Computed values

## TaIrSi (F$\bar{4}$3m)
r²SCAN results
elastic tensor component C$_{44}$: 116.5 GPa
Poisson's ratio (Hill): 0.319
longitudinal wave speed c$_L$ in a polycrystal: 5.268 km/s
v$_t$ (polycrystal): 2.718 km/s
elastic Debye temperature θ$_D$: 350.2 K

## MgZn$_3$O$_4$ (P$\bar{4}$3m), pressure: 4 GPa
r²SCAN results
a-axis length: 4.519 angstrom
ρ: 5.117 g/cm³
mean NN distance: 1.949 angstrom
shortest O nearest-neighbour distance: 1.942 angstrom
largest O–ligand distance in the first coordination shell: 1.962 angstrom
volume strain ε$_V$: -2.562 %

## Ca$_2$SnTe$_3$ (P$\bar{3}$m1)
LDA results
ΔH$_f$: -1.19 eV/atom

## Rb$_2$CaMgSb$_2$ (P$\bar{4}$m2)
PET-OMat-S (machine-learned potential) results
Hill shear modulus: 11.45 GPa
aggregate Young's modulus Y (VRH): 28.61 GPa
elastic tensor component C$_{11}$: 39.40 GPa
elastic tensor component C$_{12}$: 8.59 GPa
elastic tensor component C$_{13}$: 11.97 GPa
elastic tensor component C$_{33}$: 28.52 GPa

## Sc$_2$ZnAl$_3$ (R$\bar{3}$m)
r²SCAN results
density of states within about 0.2 eV of the Fermi energy: 0.657 states/eV per atom

## RbTaF3 (Pm-3m)
HSE results
lowest ω$_{opt}$(Γ) (< 0 if imaginary): 71.70 cm-1

## MgRuIrGe (F$\bar{4}$3m)
PET-OMat-S (machine-learned potential) results
ΔH$_f$: -0.30 eV/atom

## Rb$_2$SeCl$_4$IBr (I4mm)
PET-MAD-S 1.6 (machine-learned potential) results
elastic Debye temperature θ$_D$: 147.2 K